Simulation summary

orthorhombic TiNbSi₄ (110) surface [No. 22], 6.2 Å thick layer by DFT-PBEsol -> surface energy 2.68 J/m²
hexagonal MoP (molybdenum phosphide) [No. 187], (112̄0) face, 8.0 Å thick layer by DFT-PBEsol -> surface energy 2.74 J/m²
L11 NiCu (101̄0) surface, 3.5 Å thick layer by SevenNet-0 (machine-learned potential) -> surface energy 1.82 J/m²
trigonal MnNiSeTe (112̄0) surface [No. 156], 7.8 Å thick layer by PET-OMat-S (machine-learned potential) -> surface energy 0.24 J/m²
tetragonal WNi (110) surface [No. 123], 3.7 Å thick layer by AM05 (remark: doubtful: it includes the strain energy of another functional's geometry) -> surface energy 3.15 J/m²
orthorhombic ZrTiSi₄ (110) surface [No. 22], 6.4 Å thick layer by DFT-PBE -> surface energy 1.95 J/m²
monoclinic SnPb₂Mg₃Se₆ (010) surface [No. 12], 12.4 Å thick layer by DFT-r2SCAN -> surface energy 0.43 J/m²
cubic PbGe (110) surface [No. 216], 6.8 Å thick layer by CHGNet 0.3.0 (machine-learned potential) -> surface energy 0.26 J/m²
hexagonal Be₂YN₂Br (112̄0) surface [No. 187], 4.7 Å thick layer by DFT-PBE (remark: doubtful: the cells may differ in a second way, such as a distortion that only some of them made, so their differences needn't come from the stated change) -> surface energy 0.15 J/m²
Na2MgPb [P63/mmc], (10-10) surface, 13.4 Å film by SevenNet-l3i5+D3(BJ) (machine-learned potential) -> surface energy 0.60 J/m²
Ni3Sn [Pmmn], (100) surface, 4.2 Å film by DFT-PBEsol -> surface energy 1.62 J/m²
monoclinic AgS (010) surface [No. 15], 8.5 Å thick layer by PET-MAD-S 1.6 (machine-learned potential) -> surface energy 0.94 J/m²
trigonal CoNi₂Si₆ (101̄0) surface [No. 164], 6.6 Å thick layer by DFT-PBE -> surface energy 1.55 J/m²
hexagonal Sr₃CrN₃ (0001) surface [No. 176], 13.0 Å thick layer by DFT (LDA) (remark: doubtful: it includes the strain energy of another functional's geometry) -> surface energy 0.81 J/m²
tetragonal KNi₂Se₂ (100) surface [No. 139], 5.8 Å thick layer by DFT-PBEsol -> surface energy 0.52 J/m²
trigonal MnFe₂ (101̄0) surface [No. 164], 10.2 Å thick layer by DFT-PBEsol -> surface energy 3.16 J/m²
InNbO4 [P2/c], (001) surface, 5.2 Å film by PW91 (remark: doubtful: it includes the strain energy of another functional's geometry) -> surface energy 1.11 J/m²
rhombohedral SbAs (antimony arsenide) [No. 160], (112̄0) face, 6.1 Å thick layer by r2SCAN+D4 (remark: doubtful: it includes the strain energy of another functional's geometry) -> surface energy 0.62 J/m²
NiMoP2 [P63/mmc], (10-10) surface, 14.5 Å film by DFT-r2SCAN (remark: doubtful: it includes the strain energy of another functional's geometry) -> surface energy 1.80 J/m²
tetragonal Pb₅S₂Se₃ (100) surface [No. 139], 6.4 Å thick layer by MACE-MPA-0 (machine-learned potential) -> surface energy 0.42 J/m²
orthorhombic Pt₂GeSi (100) surface [No. 31], 7.3 Å thick layer by DFT-PBE -> surface energy 1.23 J/m²
AlB2-type molybdenum diboride (112̄0) surface, 13.6 Å thick layer by DFT-PBEsol -> surface energy 2.55 J/m²
MoNi [P4/mmm], (110) surface, 9.2 Å film by SevenNet-l3i5 (machine-learned potential) -> surface energy 2.17 J/m²
face-centered cubic ruthenium metal (001) surface, 15.1 Å thick layer by PET-OMAD-S (machine-learned potential) -> surface energy 3.24 J/m²